Simulation summary

According to HSE06-D3(BJ)//r2SCAN+rVV10 with a ωB97M-V cluster correction, the reaction Si2Cl6(g) → Si2Cl5* + Cl* (dissociative adsorption) at the two atoms of one dimer (bare Si and bare Si) on (2×1)-reconstructed Si(001) slab with the remaining surface sites capped by H atoms (simulation cell of area 2.36 nm²) (remark: r2SCAN+rVV10 missed its lab check on barriers) has a transition-state energy above the adsorbed reactants of 0.26 eV, a ΔETS (vs. separated reactants) of -0.40 eV, a reverse activation barrier Ea,r of 2.52 eV and an effective activation barrier E_eff (maximum height of any state above any preceding state) of 0.26 eV. According to r2SCAN+rVV10, the reaction [C2F3O2]* + Ru(EtCp)2 → EtCp* + [C2F3O2]Ru(EtCp) (Ru(EtCp)2 = bis(ethylcyclopentadienyl)ruthenium) at a full inhibitor layer of CF3COOH (bound by CF3COOH + OH* → C2O2F3* + H2O; 3.4 per nm²) on non-crystalline SiO₂ with 4.1 surface OH groups per square nanometer (supercell area of 1.45 nm²) (remark: not checked against measurements; crowded by its periodic images; from a constrained structure, not a true saddle; one patch of a glass that a learned potential made; the slab has a lower form) has a ΔE‡ (from the adsorbed state) of 3.28 eV.